Task: estimate the PBEsol ΔSCF on r2SCAN+rVV10 geometries result for a Cl atom (bonded to 3 Ru of the surface) of reacted SiMe3Cl (split into C3H9Si (on O) and Cl (on Ru)) on Ru(0001) with one hcp-bound O atom per four top-layer Ru atoms (2×2 periodicity) (surface concentration Γ = 0.99 nm⁻²) (remark: not checked against measurements; other products may be lower).
Answer: core-level Cl 2p3/2 binding-energy shift (relative to Cl bonded to Si in gaseous SiMe3Cl, after adding the adsorbate-free surface's work function) -1.34 eV

Q: What does optB88-vdW//r2SCAN+rVV10 give for tetrakis(ethylmethylamido)hafnium adsorbed on a full inhibitor layer of butylphosphonic acid (bound by BuPO3H2 + OH* → PC4H10O3* + H2O; 3.4 per nm²) on amorphous SiO₂ film surface with an areal OH density of 4.1/nm² (surface cell area 1.45 nm²) (remark: not checked against measurements; one patch of a glass that a learned potential made; the slab has a lower form)?
A: The molecular E_ads, negative for exothermic adsorption is -1.38 eV.

Task: estimate the DFT (r2SCAN) result for an O atom (bonded to 2 In and 1 Ga; 2.86 Å from the defect) at an O vacancy holding one H (charge +1; as H on metal; the missing O was bonded to 2 In and 1 Ga; nearest metals In at 2.0 Å, Ga at 2.0 Å, In at 2.1 Å, Ga at 3.0 Å and In at 3.5 Å) in a-InGaZnO₄ at a low density of 5.24 g/cm³ (remark: not checked against measurements; a learned potential made the glass; without the cell's charged background, about 0.2 eV higher per unit of positive charge; with the core hole its sign may differ).
Answer: O 1s binding energy shift in the initial-state approximation, relative to the O mean in the pristine film 0.51 eV and initial-state O 1s core-level binding energy shift relative to the same atom in the defect-free structure 0.05 eV

Q: What does rev-vdW-DF2 give for the reaction Mo((CH3)3CN)2Cl2* + O* → Mo(CH3C(CH2)(CH3)N)((CH3)3CN)Cl2* + OH* on Mo(110)?
A: The TS C···H distance (bond cleavage) is 1.52 Å, the d(H–O) at the transition state for the incipient bond is 1.15 Å, the absolute value of the transition-state imaginary frequency, frozen slab is 944 cm⁻¹, the net QTAIM charge on the adsorbate in the transition state is -3.28 e and the ΔZPE‡ (forward) is -0.16 eV.

Q: What does B3LYP-D4/C-PCM give for the third transition state in the aqueous cleavage of the Si-O bond of Si(OH)2F-OSi(OH)3 (a cluster model of SiO2) by two HF (3 further explicit waters, etchant at 1 mol/L, its parts already together, associative path; at this point: Si-O breaks)?
A: The d(Si–O) for the bond to the leaving group is 2.265 Å and the imaginary-mode frequency ν_i (magnitude) is 117 cm⁻¹.

Q: What does DD-r2SCAN give for a Na dopant on a Hf site (Na_Hf) in m-hafnium oxide (M_tot = 0 μ_B at q = -1, M_tot = 1 μ_B at q = -2) (remark: one charge is never the lowest (negative U); such values missed their lab check)?
A: The Franck–Condon energy E_FC in final charge state -2, from the ground-state geometry of initial charge state -1 is 4.84 eV.

Q: What does r2SCAN+rVV10//rev-vdW-DF2 give for CH3NH adsorbed on Sc/Si-terminated ScSi(010) (axes c < a < b) (remark: the same calculation in rev-vdW-DF2 missed its lab check)?
A: The E_form (ref. CH₄(g), NH₃(g), H₂(g)) is -0.26 eV.

Q: What does RPBE//r2SCAN+rVV10 give for the etch step *NbOF + *F → NbOF2(g) (the Nb is an adatom, and takes F from the terrace) on Nb(110) with 7.3 F per nm² on its terrace (1.23 nm² cell) (remark: not checked against measurements; the open-shell product is less sure)?
A: The effective activation energy E_a,eff (largest uphill climb from any state to a later one, desorption included) is 2.60 eV.